Calculated properties

| Compound | Space group | Functional | Result |
|---|---|---|---|
| Dy2Ge5Ir3 | Ibam | DFT-r2SCAN | interband ε2 (0.5 eV) 62; interband ε2 (0.75 eV) 31; interband ε2 (1 eV) 20; interband ε2 (1.25 eV) 18; interband ε2 (1.5 eV) 19; interband ε2 (2 eV) 13 |
| HfP2Ti | P-6m2 | DFT-r2SCAN | interband ε2 (0.5 eV) 54; interband ε2 (0.75 eV) 44; interband ε2 (1 eV) 37; interband ε2 (1.25 eV) 30; interband ε2 (1.5 eV) 27; interband ε2 (2 eV) 19 |
| AsNb | P6_3/mmc | DFT-r2SCAN | interband ε2 (3 eV) 15; interband ε2 (5 eV) 12 |
| BaPd | P6_3/mmc | DFT-r2SCAN | interband ε2 (3 eV) 8.3; interband ε2 (5 eV) 3.4 |
| Mg14NiZn | P-6m2 | DFT-r2SCAN | interband ε2 (0.5 eV) 70; interband ε2 (0.75 eV) 62; interband ε2 (1 eV) 93; interband ε2 (1.25 eV) 58; interband ε2 (1.5 eV) 45; interband ε2 (2 eV) 18 |
| Zr2AuAl | P4/mmm | DFT-r2SCAN | interband ε2 (0.5 eV) 52; interband ε2 (0.75 eV) 35; interband ε2 (1 eV) 37; interband ε2 (1.25 eV) 35; interband ε2 (1.5 eV) 20; interband ε2 (2 eV) 20 |
| AsP3S2Sc6 | C2/m | DFT-r2SCAN | interband ε2 (0.5 eV) 2.8; interband ε2 (0.75 eV) 0.86; interband ε2 (1 eV) 1.4; interband ε2 (1.25 eV) 3.1; interband ε2 (1.5 eV) 4.9; interband ε2 (2 eV) 6.8 |
| Bi3SnY4 | Pm-3m | r²SCAN+rVV10 | interband ε2 (3 eV) 11; interband ε2 (5 eV) 7.5 |
| As2Cr2Eu | I4/mmm | DFT-r2SCAN | interband ε2 (3 eV) 10; interband ε2 (5 eV) 9.0 |
| Au2GaZn2 | Pmmn | DFT-r2SCAN | interband ε2 (3 eV) 11; interband ε2 (5 eV) 3.9 |
| AsCrNaO | Pmma | DFT-r2SCAN | interband ε2 (0.5 eV) 7.4; interband ε2 (0.75 eV) 7.6; interband ε2 (1 eV) 9.1; interband ε2 (1.25 eV) 7.1; interband ε2 (1.5 eV) 4.9; interband ε2 (2 eV) 6.6 |
| F5Hg2Si | Cm | r²SCAN+rVV10 | interband ε2 (0.5 eV) 0.00; interband ε2 (0.75 eV) 0.00; interband ε2 (1 eV) 0.00; interband ε2 (1.25 eV) 0.00; interband ε2 (1.5 eV) 0.00; interband ε2 (2 eV) 0.00 |